{"formula": "Zr2Rh", "sg": "I4/mcm", "case": "Zr_Rh^×, 24-atom cell, Rh-rich", "xc": "PET-OMAD-S (machine-learned potential)", "formation enthalpy [eV]": 3.6}
{"formula": "TiPt8", "sg": "I4/mmm", "case": "neutral Ti-on-Pt antisite (next to 11 Pt and 1 Ti), 27-atom cell, Pt-rich", "xc": "PET-OMat-S (machine-learned potential)", "formation enthalpy [eV]": 1.6}
{"formula": "In3GaP2As2", "sg": "P3m1", "case": "Va_As^× (next to 1 Ga and 3 In), 32-atom cell, from the pure elements", "xc": "r²SCAN", "remark": "doubtful: it includes the strain energy of another functional's geometry", "formation enthalpy [eV]": 2.5}
{"formula": "In3Te4", "sg": "Fd-3m", "case": "neutral Te-on-In antisite (6-fold site), 28-atom cell, In-rich", "xc": "PET-OMat-S (machine-learned potential)", "formation enthalpy [eV]": 1.8}
{"formula": "ordered Mg0.5Cd0.5Te", "sg": "P3m1", "case": "Cd_Mg^×, 36-atom cell, from the pure elements", "xc": "MACE-MPA-0 (machine-learned potential)", "formation enthalpy [eV]": 0.8}
{"formula": "ordered Ga0.2Al0.8N", "sg": "R3m", "case": "Al_Ga^×, 40-atom cell, from the pure elements", "xc": "GGA-PBEsol", "formation enthalpy [eV]": -1.8}
{"formula": "TaW3Se8", "sg": "Pmm2", "case": "Va_W^× (site 3 of 3), 24-atom cell, from the pure elements", "xc": "PBE+D3(BJ)", "formation enthalpy [eV]": 3.6}
{"formula": "ordered Si0.5Ge0.5", "sg": "Cm", "case": "Va_Ge^× (site 3 of 5), 30-atom cell, Si-rich", "xc": "GGA-PBE", "remark": "doubtful: it includes the strain energy of another functional's geometry", "formation enthalpy [eV]": 3.1}
{"formula": "LaYAl2O6", "sg": "R32", "case": "Va_Y^×, 40-atom cell, from the pure elements", "xc": "GGA-PBE", "formation enthalpy [eV]": 11.6}
{"formula": "HfZr3CN3", "sg": "Amm2", "case": "N_i^×, 32-atom cell, from the pure elements", "xc": "GGA-PBEsol", "formation enthalpy [eV]": 2.5}
{"formula": "ordered Ta1.5Nb0.5O5", "sg": "Pm", "case": "Va_O^× (site 8 of 10), 28-atom cell, from the pure elements", "xc": "GGA-PBEsol", "formation enthalpy [eV]": 5.9}
{"formula": "YSc6AlN8", "sg": "C2/m", "case": "Va_N^× (next to 5 Sc and 1 Y), 32-atom cell, from the pure elements", "xc": "GGA-PBE", "formation enthalpy [eV]": 3.4}
{"formula": "InGaNAs", "sg": "P3m1", "case": "In_Ga^×, 36-atom cell, from the pure elements", "xc": "PBE+D3(BJ)", "formation enthalpy [eV]": -0.2}
{"formula": "KBe2BO3F2", "sg": "R32", "case": "Va_K^×, 36-atom cell, from the pure elements", "xc": "MACE-MPA-0+D3(BJ) (machine-learned potential)", "formation enthalpy [eV]": 4.9}
{"formula": "Ga2BiSe4", "sg": "P4/nnc", "case": "Va_Bi^×, 28-atom cell, from the pure elements", "xc": "r²SCAN", "formation enthalpy [eV]": 2.6}
{"formula": "Pb2CdS2Se", "sg": "P3m1", "case": "neutral S vacancy (next to 6 Pb), 24-atom cell, from the pure elements", "xc": "GGA-PBE", "remark": "doubtful: it includes the strain energy of another functional's geometry", "formation enthalpy [eV]": 1.9}